{"formula": "GeSiS3", "sg": "P2_1/c", "xc": "G0W0@r²SCAN (with r²SCAN's spin-orbit coupling added)", "calculated least direct gap by G0W0 with spin-orbit coupling [eV]": 3.32, "calculated excess of the least direct gap over the band gap by G0W0 with spin-orbit coupling [eV]": 0.02}
{"formula": "K2Sr2Te3", "sg": "R-3m", "xc": "G0W0@r²SCAN (with r²SCAN's spin-orbit coupling added)", "calculated least direct gap by G0W0 with spin-orbit coupling [eV]": 3.49, "calculated excess of the least direct gap over the band gap by G0W0 with spin-orbit coupling [eV]": 0.01}
{"formula": "Ag2MgSn3Se2S6", "sg": "R-3m", "xc": "G0W0@r²SCAN (with r²SCAN's spin-orbit coupling added)", "calculated least direct gap by G0W0 with spin-orbit coupling [eV]": 1.36, "calculated excess of the least direct gap over the band gap by G0W0 with spin-orbit coupling [eV]": 0.08}
{"formula": "M-type LuTaO4", "xc": "G0W0@r²SCAN (with r²SCAN's spin-orbit coupling added)", "calculated least direct gap by G0W0 with spin-orbit coupling [eV]": 6.43, "calculated excess of the least direct gap over the band gap by G0W0 with spin-orbit coupling [eV]": 0.13}